Computed values

crystal, symmetry, case, functional, remark, result
In3Ga2AlN6, P3m1, "Zn at the In position (Zn(In)) (site 1 of 3), with 16.7% zinc", PW91, doubtful, net spin moment of the cell 0.205 μB; largest spin moment on one atom 0.188 μB
TaNbO5, Pm, "Hf substituting for Ta, 1 in 4", PW91, doubtful, net spin moment of the cell 0.020 μB; largest spin moment on one atom 0.003 μB
Li2CuO2, Immm, "neutral O vacancy (V(O)), 25 atoms/cell", r2SCAN+D4, -, net spin moment of the cell 3 μB; largest spin moment on one atom 0.595 μB
Mg3F2Br4, I4/mmm, "Se at the Br position (Se(Br)), site fraction 1/16", r2SCAN, -, net spin moment of the cell 1 μB; largest spin moment on one atom 0.503 μB
diamond-cubic Ge, -, "N substitutional (N(Ge)), with 6.25% nitrogen", SCAN, doubtful, net spin moment of the cell 0.003 μB; largest spin moment on one atom 0.001 μB
CuPt-ordered InP0.5As0.5, -, "Pb at the In position (Pb(In)) (next to 1 As and 3 P), site fraction 1/14", PBEsol, doubtful, net spin moment of the cell 0.231 μB; largest spin moment on one atom 0.020 μB
ordered Ge1.5Si1.5N4, Pm, "Ga at the Ge position (Ga(Ge)) (site 2 of 3), site fraction 1/6", PBEsol, doubtful, net spin moment of the cell 0.006 μB; largest spin moment on one atom 0.001 μB
cubic SrTiO3, -, "Ga at the Ti position (Ga(Ti)), site fraction 1/8", HSEsol, doubtful, net spin moment of the cell 0.500 μB; largest spin moment on one atom 0.069 μB
Tl3AsSe3, R3m, "neutral As-on-Se antisite defect (As(Se)), 28 atoms/cell", PBE, -, net spin moment of the cell 0.999 μB; largest spin moment on one atom 0.239 μB
Al5BP6, Cm, "neutral Al self-interstitial (Al(i)), 36 atoms/cell", PBE+D3(BJ), doubtful, net spin moment of the cell 0.224 μB; largest spin moment on one atom 0.079 μB
HfZrO4, Cmmm, "neutral Hf vacancy, 24-atom cell", PBE, doubtful, net spin moment of the cell 3.933 μB
ordered LiTa0.5Nb0.5O3, R3, "neutral Nb vacancy (V(Nb)), 40 atoms/cell", PBE, -, net spin moment of the cell 5 μB; largest spin moment on one atom 0.943 μB
Ta2O5, Cmmm, "neutral Ta vacancy, 28-atom cell", RPBE, "doubtful: the moment doesn't fit the electron count, so bands are partly filled on this k-mesh", net spin moment of the cell 1.741 μB; largest spin moment on one atom 0.973 μB
ordered WSe1.5Te0.5, P3m1, "P at the Te position (P(Te)), with 11.1% phosphorus", PBE+D3(BJ), doubtful, net spin moment of the cell 0.229 μB; largest spin moment on one atom 0.012 μB
Cd5HgSTe5, P3m1, "Sb at the Te position (Sb(Te)) (site 5 of 5), site fraction 1/15", HSE03, "doubtful: the k-mesh, or the interpolation on it, may be too coarse", net spin moment of the cell 0.000 μB; largest spin moment on one atom 0.000 μB
GaAlN2, P3m1, "C substituting for N (site 5 of 8), 12.5% C", r2SCAN, doubtful, net spin moment of the cell 0.235 μB; largest spin moment on one atom 0.116 μB
MoAsBr, -, "Se at the Br position (Se(Br)) in a sheet, site fraction 1/12", HSEsol, doubtful, net spin moment of the cell 1 μB
Cs2PdCl4, P4/mmm, "neutral Cl vacancy, 28-atom cell", r2SCAN, -, net spin moment of the cell 1 μB; largest spin moment on one atom 0.641 μB
ordered In0.5Ga0.5S0.25Te0.75, P3m1, "Mg at the In position (Mg(In)) (next to 1 In and 3 S), with 12.5% magnesium", r2SCAN+D3(BJ), "doubtful: the moment doesn't fit the electron count, so bands are partly filled on this k-mesh", net spin moment of the cell 0.557 μB; largest spin moment on one atom 0.035 μB
cubic AlP, -, "Cd at the Al position (Cd(Al)), site fraction 1/27", PBE0, doubtful, net spin moment of the cell 1 μB
ordered Ga0.6Al0.4N, I-4m2, "Pb at the Ga position (Pb(Ga)) (site 2 of 2), site fraction 1/15", PBE, "doubtful: the moment doesn't fit the electron count, so bands are partly filled on this k-mesh", net spin moment of the cell 0.781 μB; largest spin moment on one atom 0.107 μB
In2CTe, R3m, "neutral In vacancy (3-fold site), under -1% of biaxial strain in the (0001) plane (on the ordered crystal's own axes), 28-atom cell", PBE+D3, -, net spin moment of the cell 2.938 μB; largest spin moment on one atom 0.830 μB
cubic WO3, -, "neutral O vacancy (V(O)), 32 atoms/cell", LAK, "doubtful: the moment doesn't fit the electron count, so bands are partly filled on this k-mesh", net spin moment of the cell 0.666 μB; largest spin moment on one atom 0.173 μB
ordered GaP0.4As0.6, R3m, "Si at the As position (Si(As)) (site 2 of 3), site fraction 1/12", PBE, "doubtful: the moment doesn't fit the electron count, so bands are partly filled on this k-mesh", net spin moment of the cell 0.526 μB; largest spin moment on one atom 0.050 μB
La2Si2O7, P2_1/m, "Bi at the Si position (Bi(Si)) (site 2 of 2), with 25% bismuth", PBEsol, -, net spin moment of the cell 1 μB; largest spin moment on one atom 0.263 μB
Ga2AlAs3, P3m1, "neutral As vacancy (V(As)) (next to 1 Al and 3 Ga), 24 atoms/cell", SCAN, doubtful, net spin moment of the cell 0.301 μB; largest spin moment on one atom 0.028 μB
calcite-type GaBO3, R-3c, "Ge at the B position (Ge(B)), site fraction 1/8", r2SCAN, -, net spin moment of the cell 1 μB
NiAs-type MgTe, -, "Bi at the Te position (Bi(Te)), site fraction 1/24", rSCAN, -, net spin moment of the cell 1 μB; largest spin moment on one atom 0.221 μB
ordered LiGa0.5Al0.5Te2, I-4, "Br at the Te position (Br(Te)), with 25% bromine", LDA, doubtful, net spin moment of the cell 0.001 μB; largest spin moment on one atom 0.000 μB
SnGeSi8, R3m, "Al substituting for Sn, 1 in 4", PBEsol, "doubtful: the moment doesn't fit the electron count, so bands are partly filled on this k-mesh", net spin moment of the cell 0.557 μB; largest spin moment on one atom 0.036 μB
GeSi2N4, P2_1/m, "O at the N position (O(N)) (site 2 of 4), site fraction 1/16", LDA, -, net spin moment of the cell 1 μB; largest spin moment on one atom 0.633 μB
rocksalt RbH, Fm-3m, "neutral Rb vacancy (V(Rb)), 32 atoms/cell", PBE, -, net spin moment of the cell 0.963 μB; largest spin moment on one atom 0.037 μB